Calculated properties

DFT (r2SCAN) predicts that AgBi₂TaTe₂O₁₀ in No. 2 has an ε_elec from r2SCAN of 5.14.
DFT (r2SCAN) predicts that K₂HfGeO₅ in No. 129 has a volume of 16 A^3/atom.